Compound & Symmetry & Theory & Enthalpy of mixing ΔH_mix with respect to pure Fm-3m cerium and Fm-3m lanthanum [meV atom⁻¹] \\
\hline
cubic CeLa3 & Pm-3m & PET-OMat-S (machine-learned potential) & 71.07 \\